Simulation summary

Compound, System, Method, Remark, Thermochemical threshold energy at 0 K [eV]
dissociative electron attachment to gas-phase TaBr5 yielding TaBr4⁻ + Br, -, r²SCAN-D4//ωB97X-D3(BJ), not checked against measurements, 1.02
the gas-phase dissociative ionization e⁻ + MoCp(NH2)2 → Mo(NH2)2⁺ + Cp + 2 e⁻, -, B2GP-PLYP-D3(BJ)//ωB97X-D3(BJ), not checked against measurements; a ground state's spin is unsure, 10.36
gas-phase dissociative ionization e⁻ + SnF(dmamp) → Sn(dmamp) + F⁺ + 2 e⁻, dmamp: 1-dimethylamino-2-methyl-2-propoxo, PBE0-D3(BJ)//ωB97X-D3(BJ), not checked against measurements, 22.75
gas-phase dissociative electron attachment e⁻ + PhEt → C8H9 (SMILES C[CH]c1ccccc1) + H⁻, parent molecule: ethylbenzene, r²SCAN-D4//ωB97X-D3(BJ), not checked against measurements, 2.75
gas-phase dissociative ionization e⁻ + Rh(EtCp)(C2H4)2 → Rh(EtCp)(C2H4) + C2H4⁺ + 2 e⁻, -, B2GP-PLYP-D3(BJ)//ωB97X-D3(BJ), not checked against measurements, 12.11
gas-phase dissociative electron attachment e⁻ + SiH3(OtBu) → SiH3 + OtBu⁻, -, ωB97M-V//ωB97X-D3(BJ), not checked against measurements, 2.98
gas-phase dissociative electron attachment e⁻ + ZnCl(hfac) → Zn(hfac)⁻ + Cl, hfac: hexafluoroacetylacetonato, B2GP-PLYP-D3(BJ)//ωB97X-D3(BJ), not checked against measurements, 2.01
gas-phase dissociative electron attachment e⁻ + SnMe3(NEt2) → SnMe3⁻ + NEt2, -, B2GP-PLYP-D3(BJ)//ωB97X-D3(BJ), not checked against measurements, 1.18
gas-phase ion-pair process e⁻ + CF3OH → CF3⁺ + OH⁻ + e⁻, parent molecule: trifluoromethanol, ωB97M-V//ωB97X-D3(BJ), not checked against measurements, 12.11
gas-phase dissociative electron attachment e⁻ + SiCl(OMe)3 → SiCl(OMe)2⁻ + OCH3, -, PBE0-D3(BJ)//ωB97X-D3(BJ), not checked against measurements, 3.02
the gas-phase dissociative electron attachment e⁻ + MoCpBr2 → MoCpBr + Br⁻, -, B2GP-PLYP-D3(BJ)//ωB97X-D3(BJ), not checked against measurements, 0.07
the gas-phase ion-pair formation e⁻ + SnCl2(AsH3) → SnCl(AsH3)⁺ + Cl⁻ + e⁻, -, B2GP-PLYP-D3(BJ)//ωB97X-D3(BJ), not checked against measurements, 6.81
formation of the RuF⁺/O⁻ ion pair in electron collisions with free RuOF molecules, -, r²SCAN-D4//ωB97X-D3(BJ), not checked against measurements; a ground state's spin is unsure, 12.03
the gas-phase dissociative ionization e⁻ + SnH2(NH2)2 → SnH2(NH2) + NH2⁺ + 2 e⁻, -, ωB97M-V//ωB97X-D3(BJ), not checked against measurements, 14.23
gas-phase dissociative electron attachment e⁻ + BH2(iPr) → BH2 + iPr⁻, -, r²SCAN-D4//ωB97X-D3(BJ), not checked against measurements, 4.24
formation of the PI⁺/I⁻ ion pair in electron collisions with free PI2 molecules, -, r²SCAN-D4//ωB97X-D3(BJ), not checked against measurements, 7.79